Calculated properties

InGa2AsSb2 [No. 8], uniaxial strain ε = +1.6% along [100]
functional: MACE-MPA-0+D3(BJ) (machine-learned potential)
strain-induced change in total energy: 1.754 meV per atom
uniaxial tensile stress (negative in compression): 1.223 GPa